Computed values

Q: What does r2SCAN+rVV10 with HSE06 band edges give for hexagonal Nb2AlC(0001)/rhombohedral B6As(01-12) (remark: this method failed a lab check: a barrier's change between two metals on one substrate)?
A: The electron barrier is 1.08 eV and the hole barrier is 2.31 eV.

Q: What does r2SCAN+rVV10 with HSE06 band edges give for a Pb(111) contact to 1L WSi2N4 (remark: this method failed a lab check: a barrier's change between two contacts, against spectra)?
A: The electron barrier is 0.648 eV and the hole barrier is 2.046 eV.

Q: What does r2SCAN+rVV10 with HSE06 band edges give for TiAl(101) in contact with KBr(001)?
A: The electron barrier is 1.46 eV.

Task: estimate the r2SCAN+rVV10 with HSE06 band edges result for TiAl(101) in contact with Y2SiO5(001).
Answer: electron barrier 2.48 eV